Compound	Symmetry	Method	Electrons per atom (filled shells, Ti 3d)	Band centre from the valence band top (filled shells, Ti 3d) [eV]	Electrons per atom (filled shells, O 2p)	Band centre from the valence band top (filled shells, O 2p) [eV]
Ti2GaKO6	C2/c	DFT-r2SCAN	2.0	-2.56	4.9	-1.79